{"compound": "CoCl₂(10-14) surface", "system": "reaction Co* + Cl* + Hhfac(g) → Co(hfac)* + HCl(g) at a top Co atom (originally bonded to 5 Cl), lateral cell area of 1.49 nm²", "method": "rev-vdW-DF2//r2SCAN+rVV10", "remark": "not checked against measurements", "reaction energy of the ligand's uptake [eV]": 0.50}